DFT results

At the HSE level, a Mo_i center in ordered Ga0.125Al0.875N in Cm (ordered phase of the alloy) (remark: the guest may have taken a host atom's site) shows a distance from the Mo atom to its nearest neighbour, N (charge +5) of 1.89 Å.